Simulation summary

an O vacancy near the interface of SiO2 on 4H-SiC(1-100) (1.2 Å into the amorphous SiO2 from interface 2, at a site bonded to 2 Si) was studied in HSE06 (remark: one site in one model; a metastable level; the defect moves or rebonds away from this site; this method missed its lab check; includes rebonding), where its E_opt(-1 → 0) above EV of 4H-SiC equals 0.44 eV and its offset ΔQ of the potential energy minima in the configuration coordinate diagram, 0/-1 equals 9.6 amu^½ Å.